Compound	Symmetry	Theory	Volume [Å^3/atom]
H8 Zr5	I4/m, no. 87	DFT-r2SCAN	10
Ag1 Bi1 La1 O1	P4/nmm, no. 129	DFT-r2SCAN	24
Cu2TiF8	C2/m	r²SCAN+U	12
RhPt	P4/mmm	DFT-r2SCAN	14
La5 N1 Sn3	C2/m, no. 12	DFT-r2SCAN	30
Be1 Br4 Tl2	P21/m, no. 11	r²SCAN+rVV10	30
Sr2ZrVO6	P-1	r²SCAN+U	13
Au3 Cu1 La3	Imm2, no. 44	DFT-r2SCAN	26
Ce2 Si6 Th1	P6/mmm, no. 191	DFT-r2SCAN	20
Be1 Ca3 N2 O1	P4/mmm, no. 123	DFT-r2SCAN	14
Al5 Pt3 Sr2	Cmc21, no. 36	DFT-r2SCAN	20
Cd1 Pt2 Si1	Pmmn, no. 59	DFT-r2SCAN	18
BaCeAuSe2S	Cmcm	r²SCAN+rVV10	27
F8 Fr1 Pu2	C2/m, no. 12	DFT-r2SCAN	17
Fr1 K1 O3 Sn1	C2/c, no. 15	DFT-r2SCAN	20
zirconium pyroarsenate	P21/c, no. 14	DFT-r2SCAN	16